Computed values

Q: What does DFT-HSE06 give for Mg5ZnSe2Te4 (P3m1)?
A: The calculated bandgap is 2.38 eV.

Q: What does DFT-HSE06 give for YGaGe2 (P4/mmm) (remark: doubtful)?
A: The Fermi velocity averaged over the Fermi surface is 7.861 10⁵ m/s.